Simulation summary

formula  space group  theory  result
Mg₃Li₄O₅  R3̄m, No. 166  r²SCAN  magnetization M 0.00 μB/atom
SnPb₄Au₂Pt₄Zr₄Mg  I4̄, No. 82  HSE06  theoretical Eg^dir 0.55 eV
Hg₂Ag₂SiSe₃S₂  P1, No. 1  r²SCAN  calculated density 6.26 g/cm³; cohesive energy (E_coh) 2.82 eV per atom
Ta₄GaInTe₄  C2/m, No. 12  r²SCAN  volume 26.5 A^3/atom
Mo3Au2Si4  I4/mmm  r²SCAN  bulk modulus 201 GPa
Ti₉Mg₆N₁₆  Cmcm, No. 63  r²SCAN  ΔEf -1.55 eV per atom
Ga₂MoTiGe₂  P1, No. 1  r²SCAN  volume 15.4 A^3/atom
Hf₃Sc₂N₆  C2/m, No. 12  r²SCAN  magnetization M 0.00 μB/atom